Calculated properties

Formula & System & Functional & Remark & Result \\
\hline
2H-MoTe₂ (P63/mmc) substitutionally doped with vanadium to 2.6×10²⁰ cm⁻³ (2% of the molybdenum sites) & bulk layered crystal, periodic array of neutral dopants, at the undoped r2SCAN+rVV10 lattice, no spin-orbit coupling & LAK on r²SCAN+rVV10 geometries & the same calculation in HSE06 missed its lab check & optical m* (undoped host, RBA, same hole density p) 1.13 m_e; unscreened plasma energy Ep for an equal density of holes in the frozen band structure of the undoped crystal 0.562 eV \\
BAs (F-43m) with Ge replacing 1.56% of the B atoms (5.7×10²⁰ cm⁻³) & periodic array of neutral dopants, at the undoped r2SCAN lattice, no spin-orbit coupling & r²SCAN & the same calculation in HSE06 missed its lab check & m*_opt (undoped host, rigid bands, same electron concentration) 0.330 m_e; ħω_p (unscreened, undoped host in the RBA, equal electron density) 1.54 eV \\
AlP (F-43m) with a substitutional germanium concentration of 1.5×10²¹ cm⁻³ (6.25% of the aluminum sublattice) & periodic array of neutral dopants, at the undoped r2SCAN lattice, no spin-orbit coupling & HSE06 on r²SCAN geometries & this method missed its lab check & m*_opt (undoped host, rigid bands, same electron concentration) 0.444 m_e; ħω_p (unscreened, undoped host in the RBA, equal electron density) 2.17 eV \\
2H-MoS₂ (P63/mmc) substitutionally doped with nitrogen to 5.8×10²⁰ cm⁻³ (1.56% of the sulfur sites) & bulk layered crystal, periodic array of neutral dopants, at the undoped r2SCAN+rVV10 lattice, no spin-orbit coupling & TASK on r²SCAN+rVV10 geometries & the same calculation in HSE06 missed its lab check & conductivity effective mass of the undoped host with an equal hole concentration in jellium 0.813 m_e; bare plasma frequency ωp of the pristine host at equal hole density in a uniform neutralising background 0.989 eV \\
AlSb (F-43m) with Cd on 6.25% of the Al sites (1.1×10²¹ cm⁻³) & periodic array of neutral dopants, at the undoped r2SCAN+rVV10 lattice, no spin-orbit coupling & LAK on r²SCAN geometries & the same calculation in HSE06 missed its lab check & optical m* (undoped host, RBA, same hole density p) 0.446 m_e; unscreened plasma energy Ep for an equal density of holes in the frozen band structure of the undoped crystal 1.82 eV \\
InAlP₂ (P-4m2) with a substitutional Cd concentration of 3.4×10²⁰/cm³ (3.12% of In lattice sites) & ordered alloy, periodic array of neutral dopants, at the undoped r2SCAN lattice, no spin-orbit coupling & TASK on r²SCAN geometries & the same calculation in HSE06 missed its lab check & optical m* (undoped host, RBA, same hole density p) 0.580 m_e; unscreened plasma energy Ep for an equal density of holes in the frozen band structure of the undoped crystal 0.899 eV \\